Computed values

According to HISS, a mercury substitutional on aluminum (Hg_Al) (next to 6 Al, 2 Cu, 2 Ti and 2 W) in orthorhombic Ti₂WCuAl₈ in Amm2, orthorhombic (1 out of 24) has an electronic DOS in a window of about ±0.4 eV centered on the Fermi energy of 0.282 states/eV per atom.

At the r2SCAN meta-GGA level, neutral antisite zinc on the palladium sublattice (Zn_Pd) in tetragonal SrPdZnGe₂ in I-4m2, tetragonal (25 atoms/cell) shows an electronic DOS in a window of about ±0.4 eV centered on the Fermi energy of 0.295 states/eV per atom.

According to r2SCAN+SOC, tetragonal CaPd₂Au₄ in I4/mmm, tetragonal has an electronic DOS in a window of about ±0.4 eV centered on the Fermi energy of 0.351 states/eV per atom.

At the HISS level, a tungsten substitutional on tantalum (W_Ta) in trigonal TiSi₃TaC₅ in P3m1, trigonal (1 out of 4) shows an electronic DOS in a window of about ±0.4 eV centered on the Fermi energy of 0.123 states/eV per atom.

At the GGA-PBEsol level, rhombohedral Ti₈C₅ in R-3m, rhombohedral shows an electronic DOS in a window of about ±0.4 eV centered on the Fermi energy of 0.501 states/eV per atom.

At the GGA-PBEsol level, a sodium substitutional on strontium (Na_Sr) in monoclinic SrZnF₅ in C2/c, monoclinic (1 out of 4) (remark: doubtful: the average over energy may be far from the value at the Fermi level itself, and can even change the other way) shows an electronic DOS in a window of about ±0.4 eV centered on the Fermi energy of 0.952 states/eV per atom.

According to r2SCAN meta-GGA, neutral interstitial yttrium (Yᵢ) in orthorhombic YNi₃Zn₂ in Cmmm, orthorhombic (36 atoms/cell) has an electronic DOS in a window of about ±0.4 eV centered on the Fermi energy of 0.615 states/eV per atom.

According to r2SCAN meta-GGA, hexagonal BaSrAu₄ in P6/mmm, hexagonal has an electronic DOS in a window of about ±0.4 eV centered on the Fermi energy of 0.333 states/eV per atom.

According to r2SCAN meta-GGA, hexagonal PtAg₃ in P-6m2, hexagonal has an electronic DOS in a window of about ±0.4 eV centered on the Fermi energy of 0.314 states/eV per atom.

At the HSE06 hybrid DFT level, a neutral C vacancy in Ti3PtC2 in P63/mmc (48-atom cell) shows an electronic DOS in a window of about ±0.4 eV centered on the Fermi energy of 0.414 states/eV per atom.

According to r2SCAN meta-GGA, an antimony substitutional on tin (Sb_Sn) in rhombohedral SnC in R-3m, rhombohedral (1 out of 14) has an electronic DOS in a window of about ±0.4 eV centered on the Fermi energy of 0.189 states/eV per atom.

At the SG4 level, Zn substituting for Ta in θ-TaN in P-6m2 (1 in 18) shows an electronic DOS in a window of about ±0.4 eV centered on the Fermi energy of 0.215 states/eV per atom.

According to r2SCAN meta-GGA, tetragonal SrAuF₄ in I4/mcm, tetragonal has an electronic DOS in a window of about ±0.4 eV centered on the Fermi energy of 0.446 states/eV per atom.

At the MS0 level, Hg substituting for Zn in Sc4AgZn2In in R-3m (1 in 8) shows an electronic DOS in a window of about ±0.4 eV centered on the Fermi energy of 0.703 states/eV per atom.

At the HISS level, a bromine substitutional on nitrogen (Br_N) (3-fold site) in h-W₂N₃ (1 out of 24) shows an electronic DOS in a window of about ±0.4 eV centered on the Fermi energy of 0.202 states/eV per atom.

According to r2SCAN meta-GGA, orthorhombic Nb₇ReRh₈ in Fmmm, orthorhombic (two solute atoms near each other) has an electronic DOS in a window of about ±0.4 eV centered on the Fermi energy of 0.745 states/eV per atom.